According to optB88-vdW//r2SCAN+rVV10, the reaction HfCl4 → HfCl3* + Cl* at a full inhibitor layer of 3-hexyne (bound by hexyne → C6H9* + H*; 2.6 per nm²), less one molecule per cell, on clean C54-TiSi2(001) (slab cell with a surface area of 1.57 nm²) (remark: not checked against measurements; the slab has a lower form) has an adsorbed-product state energy with respect to the isolated reactants of -2.70 eV.
At the HSE06 at r2SCAN's lattice level, a H interstitial defect in B4 zinc monoxide (charge +1, C3v symmetry, local vibrational mode: the 2nd highest of 3, a bend or wag of H across its bond to O, 2-fold degenerate) shows a harmonic frequency of 640 cm-1.
According to a mean-field microkinetic model on optB88-vdW//rev-vdW-DF2 (worse than guessing on published processes), thermal ALD of RuAl on Al-terminated RuAl(100) from RuO4, then Al(CH3)3 (doses: 10 Pa for 2 s then 100 Pa for 10 s, with 5 s purges) (remark: this model missed its lab check; saturation is unsure, as dense layers rebuild the surface; no growth of RuAl, with solid Al2O3 favoured; that may be false, as this functional puts deposition too far uphill) has a net GPC (Al, 200 °C) of 0.00 atoms/nm² and a net GPC (Ru, 200 °C) of 0.00 atoms/nm².
According to LAK with a full core hole on r2SCAN geometries, the O atom (of those within 4 Å) whose 1s level changes most at an O vacancy (charge 0) in amorphous In-Ga-Zn-O (In:Ga:Zn = 10:1:1) (remark: such values missed their lab check; a learned potential made the glass; most sites may ionize in a larger cell; some sites include a lasting rearrangement of the glass) has an O K-edge absorption centroid shift relative to the same atom without the defect, averaged over 14 sites of -0.17 eV, a shift in the center of gravity of the O K-edge absorption spectrum relative to the same atom in the defect-free structure, lowest value among 14 sites of -0.63 eV, an O K-edge XANES centroid shift vs. the same atom without the defect (max of 14 sites) of 0.10 eV, a 1σ scatter of the O K-edge XAS center-of-gravity shift over 14 sites of 0.24 eV, a shift in the centre of gravity of the O K-edge absorption with respect to the same atom in the absence of the defect, mean across the 3 sites with 2 In and 1 Ga bonded neighbours of -0.08 eV and a shift of the centroid of the O K-edge absorption (relative to the same atom without the defect, mean over the 5 sites where it's bonded to 4 In) of -0.18 eV.
According to r2SCAN + SOC + a Boltzmann size-effect model, L12 LuGa3 (single-crystalline, specularity parameter p = 0, average over crystal orientations) (remark: not checked against measurements; its bulk resistivity comes from a calculation that missed its lab check) has a ρ_film (5 nm, 295 K) of 21.9 μΩ-cm, a ρ_film (10 nm, 295 K) of 17.4 μΩ-cm, a ρ_film (20 nm, 295 K) of 15.1 μΩ-cm and a ρ_film (50 nm, 295 K) of 13.7 μΩ-cm.
According to vdW-DF2, clean c-TaN(100) substrate, distorted, after OH adsorption (0.65 intact molecules per nm²) (remark: the thin slab distorts; the surface is metastable, as it has a lower form) has a min. d(O–Ta), adsorbate O to surface Ta of 1.96 angstrom.
According to r2SCAN on HSE06 geometries, a defect pair of an O interstitial and a H interstitial defect in bixbyite diindium trioxide [Ia-3] (charge 0, spin 1/2, about C1 symmetry, nucleus: O with 2 In at 2.13 to 2.18 Å and 1 O at 2.42 Å, part of the defect and with the most spin) (remark: this charge is never the stable one; in a test radical the isotropic part was over 25% off the all-electron value) has a ¹⁷O A_iso of -84.0 MHz and an anisotropic ¹⁷O hyperfine coupling constant b (A∥ = a + 2b) of -110 MHz.
According to r²SCAN, a (1 1 1) slab of NiAl (nickel monoaluminide) [Pm-3m] (relaxed 1×1 slab with Ni and Al terminations, thickness 16.5 Å, interlayer spacing at the cut 0.83 Å, Ni-terminated face, Ni at a depth of 1.32 Å from the outermost atom) has an atomic displacement along the outward surface normal from the bulk-truncated position of 0.07 angstrom, a lateral displacement relative to the bulk-terminated position of 0.00 angstrom, a net Bader charge of -1.25 e and a nearest Ni–Al separation of 2.475 angstrom.
According to r²SCAN, an O atom (bonded to 2 Ga and 1 Zn; 3.93 Å from the defect) at an O vacancy (charge +2; the missing O was bonded to 3 Ga and 1 Zn; nearest metals Ga at 2.1 Å, Zn at 2.3 Å, Ga at 2.4 Å, Ga at 2.4 Å and Ga at 3.1 Å) in InGaZnO4 (amorphous, low density, 5.53 g/cm³) (remark: such values missed their lab check; a learned potential made the glass) has a ¹⁷O C_Q of 5.35 MHz and an electric-field-gradient (EFG) asymmetry η of 0.33.
According to DD-PBE0 on HSE06 geometries, O on the N site in β-trisilicon tetranitride (charge -2, spin 1/2, on the N site with 3 Si at a mean 1.74 Å, about C1 symmetry, nucleus: Si with 3 N at 1.80 to 1.84 Å, 2.72 Å from the atom with the most spin) (remark: this charge is never the stable one; the isotropic part lacks core polarization) has a Si-29 contact hyperfine constant of 136 MHz and an axial component b of the ²⁹Si hyperfine tensor (A∥ = a + 2b) of -16.7 MHz.
According to RPBE//rev-vdW-DF2, MoBr4 adsorbed on Br-precovered Mo(110) with 5.3 Br atoms per nm² (lateral cell area: 1.12 nm²) (remark: the same calculation in rev-vdW-DF2 missed its lab check on clean surfaces; it may split as it lands) has a ΔE_ads (negative for stable adsorption) of -0.55 eV.
According to harmonic transition-state theory on r2SCAN+rVV10//rev-vdW-DF2, CNH2(a) → NH2(a) + C(a) on TiAl(110) (γ phase, Al-terminated) (remark: the same calculation in rev-vdW-DF2 missed its lab check on barriers; the slab's lower magnetic state isn't used) has a base-10 logarithm of the forward reaction rate constant in s⁻¹ at 200 °C of 6.1, a base-10 logarithm of the forward reaction rate constant in s⁻¹ at 300 °C of 7.4, a base-10 logarithm of the forward reaction rate constant in s⁻¹ at 400 °C of 8.3 and a base-10 logarithm of the per-site reverse rate constant in s⁻¹ at 300 °C and unit coverages of 0.0.